Calculated properties

[r²SCAN-D4//ωB97X-D3(BJ)] the gas-phase ligand exchange WOF4 + SiH2Cl2 → WOClF3 + SiH2ClF (remark: not checked against measurements): enthalpy change of the reaction at 298 K = -18.3 kJ/mol
[PW6B95-D3(BJ)//ωB97X-D3(BJ)] gas-phase oxidative addition of NH3 to PtCl2(CO)2 to form PtH(NH2)Cl2(CO)2 (remark: the same calculation in ωB97M-V missed its lab check on transition metals' reaction enthalpies): enthalpy change of the reaction at 298 K = 174.8 kJ/mol